DFT results

r²SCAN with HSE06 band edges run on Na3AgO2 (Ibam), O vacancy (remark: further charges may be stable) finished: (+1/0) defect level above the top of the valence band = 0.84 eV, (+1/0) defect level below the bottom of the conduction band = 1.43 eV
DD-RSH-CAM run on BaCaO2 (Pnma, No. 62), Li_Ca defect (remark: further charges may be stable) finished: (+1/0) defect level above the top of the valence band = 1.31 eV, (+1/0) defect level below the bottom of the conduction band = 4.35 eV, (0/-1) defect level above the top of the valence band = 1.79 eV, (0/-1) defect level below the bottom of the conduction band = 3.88 eV
DFT-r2SCAN run on HoFeC2 (Amm2), neutral Ho vacancy, Ho-rich finished: formation energy of the unrelaxed defect = 4.86 eV, change in total magnetic moment excluding 4f moments = 0.0 μB
r²SCAN with HSE06 band edges run on c-Zr3N4 finished: p-type doping limit above the VBM = 0.12 eV, n-type Fermi-level limit below the conduction band edge = -0.08 eV
DFT-HSE06 run on zincblende CdTe, nearest-neighbor P_Te–P_Te pair (remark: shallow levels aren't counted) finished: highest thermodynamically stable charge state = 2 e, lowest stable charge state = -2 e
DFT-HSE06 run on MgCd7Te8 (F-43m), (210) surface, ending in half a plane of Te over MgCd3, from the bulk band edges finished: EA = 4.47 eV
DFT-HSE06 run on La2SiO4Se (Pbcm, No. 57), Mg_La defect, site 4d at 0.38 0.54 0.25 (remark: further charges may be stable) finished: (+1/-1) defect level above the top of the valence band = 0.81 eV, (+1/-1) defect level below the bottom of the conduction band = 2.94 eV
r²SCAN with HSE06 band edges run on wittichenite (BiCu3S3), Cr_Cu defect, site 4a at 0.06 0.17 0.6, in the growth that favours it most finished: E_form at the VBM (q = +2) = 0.49 eV, E_form at the VBM (q = +1) = 0.81 eV, E_form at the VBM (q = 0) = 1.80 eV, E_form at the VBM (q = -1) = 3.25 eV